## Ta3TeBr7 (space group #8)
r2SCAN+rVV10 shifted to the HSE06 gap results
refractive index in the long-wavelength limit: 2.61
clamped-ion dielectric permittivity ε(∞): 6.81
refractive index n (λ = 589 nm): 2.48
long-wavelength birefringence: 0.335
optical birefringence at 589 nm: 0.048
optical absorption edge at 1 μm⁻¹ (direct transitions only): 1.48 eV

## ordered Zr0.5Ti1.5C (space group #164)
r2SCAN results
remark: metallic, and in good metals electrons carry most of the heat
Pugh's ratio B/G: 2.56
speed of sound (longitudinal): 6.37 km/s
S-wave velocity V_S: 3.23 km/s
average speed of sound: 3.62 km/s
Debye temperature θ_D: 443 K
minimum lattice contribution to the thermal conductivity: 1.2 W m-1 K-1

## Y3Pt4Si4 (space group #71)
r2SCAN results
average volume per atom: 18.6 Å³ per atom

## Y6RhCu5 (space group #65)
r2SCAN results
hyperbolic window width: 0.00 eV
absorptive part ε_2 of the interband dielectric function averaged from 800 to 2500 nm: 26

## K3Pb2TaS6 (space group #12)
r2SCAN+rVV10 results
hole mass along the b-axis: 0.23 mₑ
hole mass along the a-axis: 0.31 mₑ

## CsGeAt3 (space group #160)
r2SCAN+rVV10 results
VB1–VB2 splitting: 0.85 eV

## C14H22CoN4O12 (space group #2)
HSE06 results
calculated VBM–CBM gap: 3.95 eV

## Tl2MgCoF6 (space group #225)
r2SCAN+U results
average Bader charge of Tl: 0.88 e
average Bader charge of Mg: 1.80 e
average Bader charge of Co: 1.55 e
average Bader charge of F: -0.85 e

## Pr2CuO4 (space group #64)
r2SCAN+U results
mean Bader basin volume V_Bader of Pr: 17.0 Å³
mean Bader basin volume V_Bader of Cu: 8.2 Å³
mean Bader basin volume V_Bader of O: 12.8 Å³

## FeInCrF6 (space group #5)
r2SCAN+U results
net magnetization: 0.55 T

## MgAg6Sn (space group #123)
r2SCAN results
remark: metallic, and in good metals electrons carry most of the heat
Pugh's ratio B/G: 3.91
speed of sound (longitudinal): 3.63 km/s
S-wave velocity V_S: 1.59 km/s
average speed of sound: 1.79 km/s
Debye temperature θ_D: 203 K
minimum lattice contribution to the thermal conductivity: 0.55 W m-1 K-1

## HoPdSn (space group Pnma)
r2SCAN results
unscreened plasma frequency: 3.85 eV
root-mean-square Fermi velocity: 5.46 ×10⁵ m/s
product of resistivity and mean free path: 19.0 ×10⁻¹⁶ Ω m²
min. plasma freq.: 3.51 eV
largest intraband plasma frequency: 4.34 eV
resistivity–mean free path product along the best axis: 14.7 ×10⁻¹⁶ Ω m²